Calculations on ZnCr5Se8 (C2/m) with r2SCAN yield an energy of formation of -0.79 eV per atom.
Calculations on Mn14FeGa (Cmmm, orthorhombic) with r2SCAN yield an energy of formation of -0.01 eV per atom.
Calculations on Gd2Co3Ga9 (Cmcm) with r2SCAN yield an energy of formation of -0.44 eV per atom.
Calculations on BeCdSi2P4 (I-4, tetragonal) with r2SCAN+rVV10 yield an energy of formation of -0.32 eV per atom.
With r2SCANh, we obtain for BeSnAsP (Cc, monoclinic) an energy of formation of -0.28 eV per atom.
Calculations on Cu2HgSiSe3S (Cm) with r2SCAN yield an energy of formation of -0.39 eV per atom.
With r2SCAN, we obtain for Heusler Co2FeIn (Fm-3m) an energy of formation of 0.04 eV per atom.
With r2SCAN+U, we obtain for TiV(PO4)2 (C2/m, monoclinic) an energy of formation of -2.73 eV per atom.
Calculations on strontium pyroniobate (Cmc21, orthorhombic) with r2SCANh yield an energy of formation of -3.21 eV per atom.
With r2SCAN, we obtain for K2MnCr2S6 (Cm, monoclinic) an energy of formation of -1.17 eV per atom.
With r2SCAN, we obtain for molybdenum oxide trifluoride (P21/c, monoclinic) an energy of formation of -2.54 eV per atom.
Calculations on tantalum monoarsenide (I41md, tetragonal) with r2SCAN yield an energy of formation of -0.64 eV per atom.